DFT results

GGA-PBEsol predicts that a neutral Rh vacancy in Mn2RhGa in F-43m (32-atom cell) (remark: not the ground state; doubtful) has a mean density of states in a window of roughly ±0.4 eV centred on E_F of 0.691 states/eV per atom, a spin polarization near the Fermi level of 26.23 %, a total spin magnetic moment of the cell of 18.86 μB and a maximum local spin moment of 3.581 μB.